Calculations on Al2 Ru1 [P4/mmm] with HSE06 (remark: doubtful: it includes the strain energy of another functional's geometry) yield an enthalpy of formation of -0.66 eV per atom.
With LDA, we obtain for ordered AuIn<sub>0.25</sub>Ga<sub>0.25</sub>Al<sub>0.5</sub>S<sub>2</sub> [Amm2] (remark: doubtful: it includes the strain energy of another functional's geometry) an enthalpy of formation of -0.51 eV per atom.
Calculations on As3 Ga1 In5 Sb3 [Pmm2] with PET-OMat-S (machine-learned potential) yield an enthalpy of formation of -0.16 eV per atom.
With MACE-MPA-0 (machine-learned potential), we obtain for Ir1 Ru3 [Immm] an enthalpy of formation of 0.45 eV per atom.